{"formula": "tetragonal barium metatitanate", "case": "platinum interstitial", "xc": "DD-RSH-CAM", "remark": "the perfect host is probably unstable at 0 K; a lower state may be missing; spin-orbit coupling matters here, and is left out; less sure for a partly filled d or f shell; this method missed its lab check", "(4+/3+) level relative to the valence band maximum [eV]": 0.54, "(4+/3+) level's depth below the conduction band minimum [eV]": 3.78, "(3+/2+) level relative to the valence band maximum [eV]": 0.96, "(3+/2+) level's depth below the conduction band minimum [eV]": 3.36}
{"formula": "HfZrO4 (hafnium zirconate)", "sg": "Pc", "case": "tungsten–gallium defect pair (W_Hf–Ga_Hf), polar orthorhombic phase, Hf and Zr in alternate (001) planes, charge -2, spin 3/2, about C1 symmetry, nucleus: Hf with 7 O at 2.04 to 2.26 Å, 3.43 Å from the atom with the most spin", "xc": "r²SCAN on HSE06 geometries", "remark": "hardly checked against measurements for such a metal; the isotropic part lacks core polarization", "A_iso(¹⁷⁷Hf) [MHz]": 4.23, "¹⁷⁷Hf dipolar HFC A_dip (A∥ = A_iso + 2A_dip) [MHz]": 0.17}
{"formula": "α-cristobalite SiO2(101) with 4.9 single silanols per nm²", "case": "band of the antisymmetric C-H stretch of CH2 bonded to C and Mo (one mode per cell) at the reacting site after the step O-MoCl4* + BEt3 → O-MoEtCl3* + BEt2Cl (earlier: MoCl5 binds at O-H and loses Cl as HCl), 1.6 nm² cell", "xc": "rev-vdW-DF2", "remark": "such values missed their lab check in r2SCAN+rVV10; the product may have lower forms", "ν̃_harm [1/cm]": 3070}
{"formula": "α-quartz GeO2", "sg": "P3121", "case": "F on O's site next to a vacancy of O, charge +1, atom: F with 1 Ge at 1.74 Å, part of the defect", "xc": "r²SCAN ΔSCF", "remark": "such values missed their lab check, which had only other elements", "F 1s core-level binding energy shift relative to substitutional F on the O site in charge state +1 [eV]": -1.93, "F 1s initial-state CLS vs. F_O (q = +1) [eV]": -2.14, "final-state component of the F 1s CLS (vs. F_O with q = +1) [eV]": 0.21}
{"formula": "heavily silicon-doped BP (F-43m, 2.7×10²¹ dopant atoms/cm³ on 6.25% of the phosphorus sites)", "case": "periodic dopants in charge state q = 0, undoped lattice parameters from r2SCAN, w/o SOC", "xc": "LAK on r²SCAN geometries", "remark": "not checked against measurements", "theoretical host E_g without dopants [eV]": 1.767}
{"formula": "perovskite-phase KNbO3", "case": "(110) layer biaxially strained by 0%, R3m space group, pseudocubic a axis no longer than b", "xc": "r²SCAN+rVV10", "remark": "not checked against measurements; one mode may be slightly unstable", "mean Nb polar displacement along the a axis [Å]": 0.106, "average polar displacement of Nb along b [Å]": 0.108, "average polar shift of Nb in the c direction [Å]": 0.106}
{"formula": "aqueous oxidation of the Ge-Si bond of Ge(OH)2-Si on an edge of a ten-atom cage cut from silicon and capped with H, as on a (100) face, with Si elsewhere (a cluster model of SiGe) by peracetic acid", "case": "stepwise oxidation mechanism, 3 additional explicit waters, etchant concentration 1 mol/L", "xc": "ωB97M-V/C-PCM//B3LYP-D4", "remark": "this method missed its lab check; ωB97M-V's barriers for Ge and SiGe are far above those from measured etch rates", "maximum Gibbs energy rise from the reactants or any minimum to a later transition state at 25 °C [kJ/mol]": 104.7, "log10 of the reaction rate per bond in 1/s from the Eyring equation at 25 °C with 1 M etchant": -5.5}
{"formula": "isolated Pd adatom at the A-type step (square microfacet) of Hf(0001)", "xc": "r²SCAN+rVV10", "remark": "this method missed its lab check on metal adatoms; the program warned about an electronic state; the slab's magnetism may be an artefact", "adsorption energy at the step foot, relative to the free atom (negative = bound) [eV]": -6.075}